Simulation summary

Task: estimate the r2SCAN+rVV10 result for Pr2SiO4(CN2) (space group P-1) (remark: without LO-TO splitting).
Answer: highest optical phonon frequency at Γ 2056 cm⁻¹

Task: estimate the r2SCAN+rVV10 result for BeAlF5 (space group P321) (remark: without LO-TO splitting).
Answer: highest optical phonon frequency at Γ 905 cm⁻¹

Q: What does DFT-r2SCAN give for LiNbRhIn (space group F-43m) (remark: without LO-TO splitting)?
A: The highest optical phonon frequency at Γ is 409 cm⁻¹.

Q: What does DFT-PBEsol give for Ba2YAsO6 (space group Fm-3m) (remark: without LO-TO splitting)?
A: The highest optical phonon frequency at Γ is 731 cm⁻¹.

Task: estimate the DFT-PBEsol result for LiMgF3 (space group R-3) (remark: without LO-TO splitting).
Answer: highest optical phonon frequency at Γ 468 cm⁻¹

Task: estimate the DFT-r2SCAN result for Li3PS4 (space group Cm) (remark: without LO-TO splitting).
Answer: highest optical phonon frequency at Γ 544 cm⁻¹

Task: estimate the DFT-r2SCAN result for Cs8Ta7SbF48 (space group R-3) (remark: without LO-TO splitting).
Answer: highest optical phonon frequency at Γ 684 cm⁻¹

Task: estimate the DFT-r2SCAN result for Na2SnS3 (space group C2/c) (remark: without LO-TO splitting).
Answer: highest optical phonon frequency at Γ 328 cm⁻¹